harmonic transition-state theory on r²SCAN+rVV10//rev-vdW-DF2 gives the reaction CH3CCCCH3* + O* → CH3CCCCH2* + OH* on Mo(110) (remark: the same calculation in rev-vdW-DF2 missed its lab check on barriers) a log10 of the site-normalized forward rate constant in s⁻¹ at unit coverages, 200 °C of -2.1, a log10 of the site-normalized forward rate constant in s⁻¹ at unit coverages, 300 °C of 0.5, a log10 of the site-normalized forward rate constant in s⁻¹ at unit coverages, 400 °C of 2.3 and a log10(k_rev/s⁻¹) at 300 °C, per site at unit coverages of 9.2.
harmonic transition-state theory on rev-vdW-DF2 gives the reaction Ru(PhEt)(chd)* + O* → Ru(cyclo[CH2CHCHCHCHCH])(PhEt)* + OH* on Ru(0001) precovered with 7.5 O per nm² (1.59 nm² cell, PhEt: ethylbenzene, chd: 1,3-cyclohexadiene) (remark: this method missed its lab check on clean surfaces' barriers; may be too fast, as any rise to the separated fragments isn't counted) a log10 of the site-normalized forward rate constant in s⁻¹ at unit coverages, 200 °C of 3.2, a log10 of the site-normalized forward rate constant in s⁻¹ at unit coverages, 300 °C of 5.0 and a log10 of the site-normalized forward rate constant in s⁻¹ at unit coverages, 400 °C of 6.2.